Crystal	Symmetry	System	Method	Remark	Result
Sc3FeO6	Cmc21	spins alternating (001) planes	r²SCAN	-	calculated bandgap energy 2.24 eV
LaLuV2O8	I-4m2	biaxially strained by -0.8% in the (100) plane	v2-sregTM	-	calculated bandgap energy 3.10 eV
FeMnNi3	Cmcm	at 2.5 GPa	r²SCAN	-	largest Mn–ligand distance in the first coordination shell 2.689 angstrom; volumetric change -1.344 %
Sc4SnSb2Se	I-42m	-	HSE06	-	volume per atom 33.8 Å³/atom
AlSe	I4/mmm	at the lattice parameters of InSe	PBEsol	doubtful: the gap is so narrow that the bands may be crossed or inverted	calculated bandgap energy 0.14 eV
Ga4Al3P6As	R3m	-	PBEsol	-	calculated bandgap energy 1.22 eV
Fr2AsOF5	I4mm	-2.4% strain along the [110] axis, no transverse cell relaxation	PBEsol	doubtful	harmonic average of the effective mass of holes over crystal directions 2.290 m0
Zn2NiO3	P-3m1	-	SevenNet-l3i5 (machine-learned potential)	-	volume per atom 9.9 Å³/atom
W2GaC	R3m	-	PBEsol	-	Debye temperature Θ_D from the average sound velocity 358.9 K
HgMg2SeTe2	C222	-	PBEsol	-	conduction-band effective mass 0.07 m0
Cu2HgSiS4	I-42m	-	r²SCAN	-	energy at which optical absorption first reaches 10 per micrometre 1.960 eV; reflectivity at 589 nm 27.25 %; n(589 nm) 3.041; k (589 nm) 0.625; n(193 nm) 2.178; k (193 nm) 1.216
ZnAl4As4Te	R3m	on the lattice of ZnAl4As4Se	r2SCAN0	-	calculated bandgap energy 2.69 eV
ZrTi2VC4	C2/m	-	r²SCAN	-	ΔH_f -0.86 eV per atom
NiPd4In	Cmmm	-	r²SCAN	-	DOS within ~0.2 eV of E_F 0.656 states/eV per atom; spin polarization near E_F -45.97 %; arithmetic mean of the Voigt and Reuss shear moduli 52.43 GPa; VRH Young's modulus 142.3 GPa; highest spin moment of any atom 0.855 μB; VRH Poisson's ratio 0.357
Fe2Pt5Ni3	C2/m	-	EAM (force field)	without LO-TO splitting	ω_max(Γ) 247 cm⁻¹
BaCaAu2As2	P-3m1	-	PBEsol	-	ΔH_f -0.92 eV per atom
Ca2AlSbO6	Fm-3m	-	PBEsol	-	volume per atom 11.2 Å³/atom
MgTiGa2	P4/mmm	-	WC	-	Debye temperature Θ_D from the average sound velocity 452.9 K
Ba2SrI6	P-62m	-	PBEsol	-	calculated smallest direct gap 2.652 eV
In3Ga3PSb5	Pmm2	-3.6% biaxial (001) strain at constant perpendicular cell length	PET-MAD-S 1.6 (machine-learned potential)	-	energy difference ΔE with respect to the unstrained lattice 32.35 meV per atom; direction-averaged in-plane stress σ_ip (positive for tension) -6.428 GPa
Sr2LuFeO6	Fm-3m	+2% biaxial (001) strain at constant perpendicular cell length	HSE06	not the ground state	net magnetization 0.30 μ_B/atom
ScCo2C	P6_222	external pressure of 5 GPa	r²SCAN	-	calculated bandgap energy 0.00 eV
Hf6N6TeS2	P-31m	-	r²SCAN	-	ΔH_f -1.83 eV per atom
Y3NiAl3Ge2	P-62m	-	PBEsol+DMFT	-	largest local d moment surviving at long times in the paramagnet 0.074 μB; largest instantaneous d-shell magnetic moment 1.006 μB; quasiparticle mass renormalisation 1.066